compound, symmetry, theory, mean plasma frequency [eV]
CsRuPt3P2, I4/mmm, "r2SCAN, from the Fermi surface", 3.02
TiFe3, Pm-3m, "r2SCAN, from the Fermi surface", 3.67
CaPtCd₂, Pnma, "r2SCAN, from the Fermi surface", 3.85
CaIrB₂, Pnma, "PBEsol, from the Fermi surface", 2.78
Ba₃ReN₃, P6₃/m, "r2SCAN+rVV10, from the Fermi surface", 1.38
Y5InGe2, Cmcm, "r2SCAN, from the Fermi surface", 0.96
L12 TiRh₃, -, "r2SCAN, from the Fermi surface", 6.08
PrPt, Pnma, "r2SCAN+rVV10, from the Fermi surface", 3.69
RbZrS₂, P6₃/mmc, "r2SCAN, from the Fermi surface", 3.54
Y₅Pt₃, P4/ncc, "r2SCAN, from the Fermi surface", 2.13
Mn2GaAl, I4/mmm, "r2SCAN, from the Fermi surface", 3.77
CaCu₄Ga, P6̄m2, "PBE, from the Fermi surface", 6.19
Co₃Ge₂Si, P6/mmm, "r2SCAN+rVV10, from the Fermi surface", 5.19
Nb₂B₃Cl, Cmcm, "r2SCAN+rVV10, from the Fermi surface", 4.20
CaIrAs, P2₁3, "r2SCAN, from the Fermi surface", 2.67
V3Co3Ni17P6, R3m, "r2SCAN, from the Fermi surface", 1.05